{"formula": "SnPbBa₂Se₃S", "sg": "Pm", "case": "uniaxially strained by -1% along [001]", "xc": "PET-OMat-S (machine-learned potential)", "total energy per atom referenced to zero strain [meV per atom]": 0.230, "σ_uniaxial (tensile > 0) [GPa]": -0.170}
{"formula": "Sr2PbO4-type SnCd₂O₄", "case": "(100) in-plane biaxial strain of -2.4%", "xc": "r2SCAN+SOC", "total energy per atom referenced to zero strain [meV per atom]": 11.73, "half-trace of the in-plane stress tensor (compression negative) [GPa]": -6.341}
{"formula": "CuAgF₆", "sg": "R3̄", "case": "(112̄0) in-plane biaxial strain of +2.4%", "xc": "PBEsol", "remark": "doubtful: two programs disagree under PBEsol", "total energy per atom referenced to zero strain [meV per atom]": 3.880}
{"formula": "InGaAl2N4", "sg": "I-4", "case": "+3% biaxial strain in the (001) plane, other dimensions held", "xc": "PBEsol", "total energy per atom referenced to zero strain [meV per atom]": 23.74, "half-trace of the in-plane stress tensor (compression negative) [GPa]": 10.53}
{"formula": "ordered Sc₀.₇₅In₀.₂₅N", "sg": "P4/mmm", "case": "uniaxially strained by +0.5% along [001]", "xc": "r²SCAN", "total energy per atom referenced to zero strain [meV per atom]": 0.229, "σ_uniaxial (tensile > 0) [GPa]": 1.449}
{"formula": "GaInScN₃", "sg": "P3m1", "case": "uniaxially strained by -0.75% along [0001]", "xc": "TM", "total energy per atom referenced to zero strain [meV per atom]": 0.260, "σ_uniaxial (tensile > 0) [GPa]": -2.481}
{"formula": "Cd₂Cs₂SSe₂", "sg": "C2/m", "case": "(100) in-plane biaxial strain of +1%", "xc": "r²SCAN", "total energy per atom referenced to zero strain [meV per atom]": 0.774, "half-trace of the in-plane stress tensor (compression negative) [GPa]": 0.369}
{"formula": "Au", "case": "(111) in-plane biaxial strain of +3%", "xc": "SevenNet-0 (machine-learned potential)", "total energy per atom referenced to zero strain [meV per atom]": 5.626, "half-trace of the in-plane stress tensor (compression negative) [GPa]": 1.884}
{"formula": "Hg₄CdMgTe₆", "sg": "P3m1", "case": "(0001) in-plane biaxial strain of +1.5%", "xc": "PBEsol", "total energy per atom referenced to zero strain [meV per atom]": 3.387, "half-trace of the in-plane stress tensor (compression negative) [GPa]": 1.018}
{"formula": "CdGaSbTe", "sg": "R3m", "case": "+1.5% biaxial strain in the (0001) plane", "xc": "optB88-vdW", "total energy per atom referenced to zero strain [meV per atom]": 3.562, "half-trace of the in-plane stress tensor (compression negative) [GPa]": 1.016}
{"formula": "Mg₂BaO₃", "sg": "Immm", "case": "(100) in-plane biaxial strain of +0.8%", "xc": "r²SCAN", "total energy per atom referenced to zero strain [meV per atom]": 0.780, "half-trace of the in-plane stress tensor (compression negative) [GPa]": 1.392}
{"formula": "NbP₂", "sg": "C2/m", "case": "(001) in-plane biaxial strain of -1%", "xc": "r²SCAN", "total energy per atom referenced to zero strain [meV per atom]": 3.277, "half-trace of the in-plane stress tensor (compression negative) [GPa]": -3.237}